Compound	Symmetry	Case	Functional	Remark	Result
orthorhombic Ga$_2$SrTe$_4$	Cccm	p-type transport	r2SCAN with spin–orbit coupling	The undoped crystal's own electrons and holes change the coefficient by 10 μV/K or more up to 10¹⁸ per cm³ at 600 K and up to 10¹⁹ at 900 K, and the second set's often at heavier doping and lower temperature too. Those values, of which some even have their sign reversed, hang on the gap, and on giving electrons and holes the same relaxation time. r2SCAN usually makes a gap too narrow. HSE06 gives these bands a gap of 0.85 eV	Seebeck coefficient at 600 K and a carrier concentration of 1e+18 cm⁻³ 491 μV K⁻¹; Seebeck coefficient at 600 K and a carrier concentration of 1e+19 cm⁻³ 409 μV K⁻¹; Seebeck coefficient at 600 K and a carrier concentration of 1e+20 cm⁻³ 224 μV K⁻¹; Seebeck coefficient at 600 K and a carrier concentration of 1e+21 cm⁻³ 85 μV K⁻¹
orthorhombic DySBr	Pmmn	-	r2SCAN and r2SCAN+rVV10	-	high-frequency relative permittivity 4.39; ionic dielectric constant 5.65; refractive index n 2.09; birefringence 0.254; below-bandgap Fresnel reflectance 0.125; high-frequency polarizability α$_∞$ 11.0 Å³ per formula unit